Simulation summary

At the DFT (r2SCAN) level, Ir2PtNi [P4/mmm] shows a density of 19.56 g/cm³, a mean distance to the nearest neighbour of 2.595 Å, a lattice constant a of 2.720 Å, a lattice constant c of 7.322 Å and a shortest distance from Pt to another atom of 2.720 Å.